First-principles data

Sc7NbB16 in P6/mmm / r2SCAN meta-GGA / mass density 4.07 g/cc / E_compound − E_competing phases -2 meV atom⁻¹ / E_coh 6.48 eV atom⁻¹ / N(EF) 0.24 per eV per atom
(1 1 0) Pb2UO5 surface in C2/c / r²SCAN+rVV10 / EA (semi-local DFT) 4.06 eV / ionization potential (semilocal DFT) 5.86 eV
orthorhombic SrHfO3 in Pnma / the study of doping limits (r²SCAN, against HSE06's band edges) / E_CBM − E_pin for n-type doping 0.08 eV / EF − EV at the p-type doping limit 0.97 eV
Ag16Cu8RuO4(PO4)7 in P1 / r2SCAN meta-GGA / modulus of rigidity 21 GPa / modulus of elasticity 57 GPa
Bi2ZrO5 in Pnma, Ni_Zr defect / the study of a defect (r²SCAN, against HSE06's band edges) / defect formation energy E_f (EF at midgap, most favorable chemical potentials) 0.40 eV
Cr2B3 in Cmcm / r2SCAN meta-GGA / formation energy per atom -0.37 eV atom⁻¹
CaAu2P4 in Fddd / HSE06 hybrid DFT / calculated direct band gap 1.00 eV / calculated band-gap energy (incl. SOC) 0.43 eV
AgCu2SbSe4 in I-42m / HSE06 hybrid DFT / atomic volume 24.5 Å³ per atom
InMo3S3 in P63/m / r²SCAN+rVV10 / formation energy per atom -0.60 eV atom⁻¹
Cs2GeI4 in I4/mmm / r²SCAN+rVV10 / calculated E_gap 1.04 eV
(0 1 1) beta-Tl3VO4 surface / r2SCAN meta-GGA / surface energy per unit area 0.24 J/m²
Zr2N in P42/mnm / RPBE / RPBE ΔE_ads(*H) -1.11 eV / difference in adsorption energy (H minus OH) calculated with the RPBE functional 1.48 eV